First-principles data

## Rh(100) with one top-layer Rh atom replaced by P
BEEF-vdW on rescaled rev-vdW-DF2 geometries results
remark: the same calculation in rev-vdW-DF2 missed its lab check on pure metals
substitution energy (P taken from gaseous PH3 minus 3/2 H2, Rh returned to solid Rh): -1.63 eV
segregation energy (from the like site 3.7 Å deep, negative if this site is favored): -1.42 eV

## amorphous WN with one W atom replaced by Ge, mean over sites
PBEsol on r2SCAN geometries results
remark: not checked against measurements; a learned potential made the glass
substitution energy (against bulk Ge and bulk W): 1.74 eV

## F in place of one Ni atom in the top plane of the ferromagnetic Ni(111) surface, F relaxes off the site
BEEF-vdW on rescaled rev-vdW-DF2 geometries results
remark: the same calculation in rev-vdW-DF2 missed its lab check on pure metals
substitution energy (F taken from gaseous HF minus ½ H2, Ni returned to ferromagnetic solid Ni): 0.43 eV
segregation energy (from the like site 4.0 Å deep, negative if this site is favored): -2.50 eV

## Sb_Si in RhSi(011) (MnP type, Si termination, depth 4.2 Å), axes b < a < c
BEEF-vdW on rescaled rev-vdW-DF2 geometries results
remark: the same calculation in rev-vdW-DF2 missed its lab check on pure metals
substitution energy (Sb taken from gaseous SbH3 minus 3/2 H2, Si returned to solid Si): 0.06 eV

## In substituting for one Si atom at a depth of 0.6 Å in Co/Si-terminated CoSi(100), In relaxes off the site
rev-vdW-DF2 results
remark: this method missed its lab check on pure metals; the clean slab may be magnetic
substitution energy (In taken from gaseous InH3 minus 3/2 H2, Si returned to solid Si): -0.95 eV

## As in place of one Ti atom 4.2 Å below the TiN(100) surface
BEEF-vdW on rescaled rev-vdW-DF2 geometries results
remark: the same calculation in rev-vdW-DF2 missed its lab check on pure metals
substitution energy (As taken from gaseous AsH3 minus 3/2 H2, Ti returned to solid Ti): 5.91 eV

## substitutional N impurity at a lattice site 2.2 Å beneath the (110) surface of W, N relaxes off the site
r2SCAN+rVV10 on rescaled rev-vdW-DF2 geometries results
remark: the same calculation in rev-vdW-DF2 missed its lab check on pure metals
substitution energy (N taken from gaseous NH3 minus 3/2 H2, W returned to solid W): 2.93 eV
segregation energy (from the like site 4.4 Å deep, negative if this site is favored): -0.38 eV

## single Pt_Al defect 1.1 Å beneath the Al-terminated Al3Ta(110) surface
rev-vdW-DF2 results
remark: this method missed its lab check on pure metals
substitution energy (Pt taken from solid Pt, Al returned to solid Al): -0.64 eV
segregation energy (from the like site 4.0 Å deep, negative if this site is favored): -0.65 eV